At the r2SCAN+rVV10 level, DyH2(111) deposited on AgGaTe2(101) (remark: this method failed a lab check: work of separation) shows a work per unit area to separate the interface into two free surfaces of 1.20 J m⁻². At the r2SCAN+rVV10 level, Ir(111) on a rhombohedral perovskite-type LaAlO3(10−14) substrate (remark: this method failed a lab check: a work of adhesion's change between two substrates) shows a reversible work per unit area to separate the interface into two free surfaces of 1.36 J m⁻², a work of adhesion Wad (at most 2γ_metal) of 1.36 J m⁻² and a contact angle of 122 deg. According to r2SCAN+rVV10, cubic ZrO2(110) deposited on TiPtGe(110) has a work per unit area to separate the interface into two free surfaces of 2.15 J m⁻², a smallest cross-interface atomic separation of 1.78 Å and a dipole potential step across the interface of -1.88 eV. At the r2SCAN+rVV10 level, NiSi(111) deposited on Ti(0001), coincidence cell 3 shows a work per unit area to separate the interface into two free surfaces of 4.36 J m⁻², a smallest cross-interface atomic separation of 2.34 Å and a ΔΦ (NiSi relative to Ti) of 0.162 eV.